According to transition-state theory on r2SCAN+rVV10, (1-ethyl-1,4-cyclohexadiene)(ethylbenzene)ruthenium adsorbed on bare amorphous HfO2 (1.19 nm² cell, gas at 10 Pa) (remark: one patch of a glass that a learned potential made) has a log10 of the equilibrium fractional coverage by the intact molecule at 250 °C, ignoring reactions of 0.0.